Calculated properties

## S substituting for Si at the coincidence interface of tetragonal MoSi2(110) with β-Si3N4(0001), most stable site, solute coverage 1 atom per 0.53 nm², 3:1 coincidence cell, 29.9° rotation, Si3N4 strained 3.1% and 2.8%
r2SCAN meta-GGA results
remark: an idealized interface, with no sites tried inside the Si3N4
shortest S-Mo distance from the solute: 2.48 Å
shortest S-Si distance from the solute: 2.63 Å
shortest S-N distance from the solute: 3.16 Å
net atomic charge of the S solute (Bader): -0.85 e
Voronoi cell volume of the S solute: 16.3 Å^3

## isolated neutral Hg–Tl atom pair, lowest state identified, spin-unrestricted SCF
scalar-relativistic LDA results
remark: unlike r2SCAN's
number of excess majority-spin electrons at a distance of 1.5 Å: 1

## monoclinic InGaZnO4 (space group P2/m, no. 10), interstitial O, Ga and Zn ordered in rows, charge +1, spin 1/2, about Cs symmetry, nucleus: O with 1 O at 1.31 Å, 1 Ga at 2.04 Å and 1 In at 2.31 Å, part of the defect and with the most spin
r2SCAN on HSE06 geometries results
remark: the state is in doubt
integrated spin magnetization in the atom's Voronoi volume: 0.444 electrons

## the gas-phase dissociative electron attachment e⁻ + AlF3(NHMe2) → AlF2(NHMe2) + F⁻
CCSD(T)//ωB97X-D3(BJ) results
remark: not checked against measurements
thermochemical threshold at 0 K: 3.89 eV